* Li$_{2}$Mg$_{8}$Sn$_{5}$ in Imm2, No. 44: GGA-PBE E$_{f}$ -0.20 eV per atom
* Cs$_{2}$Rb$_{7}$Br$_{9}$ in Amm2, No. 38: r²SCAN E$_{f}$ -1.94 eV per atom
* NbVBC in Cmcm: r²SCAN E$_{f}$ -0.75 eV per atom
* BaSrFe$_{2}$O$_{6}$ in P4/mmm, No. 123: r²SCAN E$_{f}$ -2.24 eV per atom
* Cu$_{3}$Mg$_{4}$ThO$_{12}$ in Im$\bar{3}$, No. 204: r²SCAN E$_{f}$ -1.87 eV per atom
* Li$_{2}$NiFe$_{2}$O$_{5}$ in I4/mmm, No. 139: r2SCAN+rVV10 E$_{f}$ -1.68 eV per atom
* ScTaB$_{4}$ in P6/mmm, No. 191: r²SCAN E$_{f}$ -0.94 eV per atom
* MnThSe$_{3}$ in Cmcm, No. 63: r2SCAN+rVV10 E$_{f}$ -1.59 eV per atom
* YNi$_{9}$Si$_{4}$ in I4/mcm, No. 140: r²SCAN E$_{f}$ -0.58 eV per atom
* Ca(ClO$_{4}$)$_{2}$ (calcium perchlorate) in Fddd, No. 70: r2SCAN+rVV10 E$_{f}$ -0.71 eV per atom [lab value: Ca(ClO4)2 (Pbca): formation enthalpy = -176.09 kcal/mol (298 K)]
* HgCl$_{2}$ (mercuric chloride) in Pnma, No. 62: r2SCAN+D4 E$_{f}$ -0.84 eV per atom [lab value: formation enthalpy = -53.3 kcal/mol (298 K)]
* Cs$_{2}$MnCrO$_{4}$ in I$\bar{4}$, No. 82: r2SCAN+rVV10 E$_{f}$ -2.04 eV per atom
* InI (indium(I) iodide) in Fm$\bar{3}$m, No. 225: r²SCAN E$_{f}$ -0.51 eV per atom [lab value: InI (Cmcm): formation enthalpy = -116.3 kJ/mol, or -0.6027 eV/atom (298 K)]
* NaMn$_{3}$O$_{6}$ in P1, No. 1: r²SCAN E$_{f}$ -2.03 eV per atom
* KNbV2O8 in Pmn21, no spin: r2SCAN+rVV10 E$_{f}$ -2.65 eV per atom
* PdB$_{2}$S$_{4}$ in P4$_{2}$/mnm, No. 136: r2SCAN+rVV10 E$_{f}$ -0.46 eV per atom